First-principles data

monoclinic HfO$_2$, point defect Ni$_\text{i}$, N↑ − N↓ equivalent to 1 μB at q = -1 and 0 μB at q = -2 by HSE (remark: one charge is never the lowest (negative U)) → ΔQ (-1/-2) 6.73 amu^½ Å, max. atomic displacement, -1/-2 0.76 Å